At the r2SCAN level, the KCeS$_{2}$ (10$\bar{1}$7) surface (No. 166) shows a γ$_{surf}$ of 0.47 J/m². According to r2SCAN, the LaCuTeS (102) surface (No. 14) has a γ$_{surf}$ of 0.53 J/m². According to r²SCAN+rVV10, the Sc$_{7}$Ir$_{2}$S$_{2}$ (013) surface (No. 44) has a γ$_{surf}$ of 1.31 J/m². At the r2SCAN level, the PtTl (11$\bar{2}$0) surface (No. 194) shows a γ$_{surf}$ of 0.85 J/m². At the r²SCAN+rVV10 level, the (331) surface of Sc2RhGa (Fm-3m) shows a γ$_{surf}$ of 1.68 J/m². According to r2SCAN, the MgAu$_{2}$Ga (20$\bar{2}$3) surface (No. 194) has a γ$_{surf}$ of 0.98 J/m². According to r2SCAN, the (112) surface of Ba5Bi2O2 (P4/mmm) has a γ$_{surf}$ of 0.47 J/m². At the r²SCAN+rVV10 level, the CaSn$_{2}$F$_{6}$ (001) surface (No. 2) shows a γ$_{surf}$ of 0.18 J/m².